Calculations on an O atom (neighbours In at 2.09 Å (which has 4 O), Zn at 2.13 Å (5 O), In at 2.14 Å (4 O), Zn at 2.15 Å (4 O); 3.6 Å from the defect) at an O vacancy (charge +1; the missing O was bonded to 1 In, 1 Ga and 1 Zn; nearest metals In at 1.8 Å, Zn at 2.1 Å, Ga at 2.8 Å, In at 3.0 Å and Ga at 3.3 Å) in amorphous InGaZnO₄ with a low mass density of 5.24 g cm⁻³ with HSE06 on r2SCAN geometries (remark: not checked against measurements; a learned potential made the glass; this form is never the stable one in HSE06) yield a ¹⁷O isotropic hyperfine coupling constant of -58.9 MHz, a smallest-magnitude principal value of the ¹⁷O hyperfine tensor of -48.0 MHz, a principal value of A(¹⁷O) with the second-largest magnitude of -48.4 MHz and a largest-magnitude ¹⁷O A-tensor principal component of -80.1 MHz.